When a (110)-oriented surface of Heusler VMn2Al (8.1 Å thick film) is calculated with DFT (PBEsol) (remark: doubtful), the magnetic moment is 0.71 μB/atom.
When a (0001)-oriented slab of ordered Hf0.25Ti0.75 (~9 Å thick, outermost Hf replaced by In) is calculated with DFT (PBEsol), the magnetic moment is 0.20 μB/atom.